{"formula": "Pd2CuIn", "sg": "P3m1", "case": "(11-20) surface, 5.8 Å film", "xc": "r²SCAN", "workfunction [eV]": 4.41}